Calculated properties

formula; space group; functional; result
PtAgZn2; Fm-3m; AM05; calculated band gap 0.00 eV
MoTaC2; P3m1; LDA; formation energy 0.01 eV per atom